DFT results

Formula & Symmetry & Method & Remark & Result \\
\hline
Ti2Re2Se7Te & Pm & r²SCAN+rVV10 & doubtful: it includes the strain energy of another functional's geometry & heat of formation -0.65 eV per atom \\
ZnTiCO & R3m & DFT (PBE) & - & C$_{44}$ 29.82 GPa \\